Ag3Zn4Al4 [P-1] was studied in r2SCAN+SOC (remark: doubtful: it includes the strain energy of another functional's geometry), where its enthalpy of formation equals 0.0 eV/atom.

Within mBEEF, a (010) slab of monoclinic Ga6P5Sb [Cm, No. 8] (t_film = 11.7 Å) is found to have a valence band maximum below the vacuum level of 5.2 eV.

A neutral phosphorus-site vacancy in tetragonal ordered InP0.25As0.5Sb0.25 [P-4m2, No. 115] (32-atom cell, μ_i = μ_i(pure element)) was studied in r2SCAN, where its formation energy E_f equals 2.8 eV.

Within r2SCAN+SOC, strontium incorporated on the barium sublattice (next to 6 Ba, 3 Pt and 4 Si) in orthorhombic Ba2PtSi [Amm2, No. 38] (substituted fraction x = 1/16) is found to have a DOS within ~0.4 eV of E_F of 0.569 states/eV per atom.

Mn substituting for Mo in MoAl5 [P6322] (12.5% Mn) was studied in HSE06, where its DOS within ~0.4 eV of E_F equals 0.173 states/eV per atom.

Within PBEsol, a (101) slab of tetragonal AuAg2S2 [I4/mmm, No. 139] (t_film = 10.8 Å) is found to have a DOS within ~0.2 eV of E_F of 0.260 states/eV per atom.

The (11-20) surface of Sc2TeSe [P-6m2] (5.8 Å film) was studied in r2SCAN, where its DOS within ~0.2 eV of E_F equals 0.681 states/eV per atom.

A neutral Al vacancy (5-fold site) in La2Pt4GaAl3 [P-4m2] (40-atom cell, from the pure elements) was studied in PBEsol (remark: doubtful), where its formation energy E_f equals 2.3 eV.